GGA-PBEsol gives the (010) Ge2BiSbTe5 surface in Cm (film thickness 12.3 Å) (remark: doubtful: it includes the strain energy of another functional's geometry) a surface energy γ of 0.3 J/m^2.